DFT results

According to SCAN, Zr2TiWSi4 in Pm (+0.75% (001) biaxial strain) has a density of states within about 0.2 eV of the Fermi energy of 0.492 states/eV per atom.

At the r2SCAN+rVV10 level, YCo2Si2 in I4/mmm (5 GPa) shows a density of states within about 0.2 eV of the Fermi energy of 0.449 states/eV per atom.